Computed values

Within GGA-PBEsol, a freestanding sheet of C (remark: doubtful) is found to have a workfunction of 4.31 eV.

intermetallic LiCu3 [I4/mmm] was studied in GGA-PBEsol (remark: doubtful), where its electronic density of states near the Fermi level (within about 0.4 eV) equals 0.316 states/eV per atom.